First-principles data

Compound & System & Theory & Remark & Result \\
\hline
Ru(PF3)3 adsorbed on Ru(0001) & - & rev-vdW-DF2 & some starts fell apart, so it may be short-lived & total net Bader charge summed over the adsorbate atoms -0.26 e; work function change upon adsorption at one adsorbate per 1.59 nm² 0.28 eV; highest unscaled harmonic adsorbate frequency ω$_{max}$ 855 cm-1 \\
HNMe2 adsorbed on Mo(110), with half a layer of O in threefold hollows (2×1) & molecular adsorption, coverage 0.89 nm⁻² & r2SCAN+rVV10 & - & q$_{ads}$ (Bader, net) 0.12 e; adsorbate-induced work function change -0.96 eV \\